We ran DD-RSH-CAM on the Cd_Mg defect in MgZnO2 (Pmc21, orthorhombic) (atomically ordered alloy) (remark: this charge state isn't settled) and found that its distance from the Cd atom to its nearest neighbour, O (charge +2) is 2.04 Å and its displacement of the Cd atom from the lattice site (charge +2) is 0.50 Å.

When the Cd_Nb defect in ferroelectric LiNbO3 is calculated with r²SCAN, the distance from the Cd atom to its nearest neighbour, O (charge +3) is 2.12 Å, the displacement of the Cd atom from the lattice site (charge +3) is 0.34 Å, the distance from the Cd atom to its nearest neighbour, O (charge +2) is 2.13 Å, the displacement of the Cd atom from the lattice site (charge +2) is 0.27 Å, the distance from the Cd atom to its nearest neighbour, O (charge +1) is 2.12 Å and the displacement of the Cd atom from the lattice site (charge +1) is 0.27 Å.